r²SCAN+rVV10 run on monoclinic F4O3Ta2 [P2_1/m] finished: density = 7.04 g/cm³, energy above competing phases = 85 meV/atom, cohesive energy = 6.48 eV/atom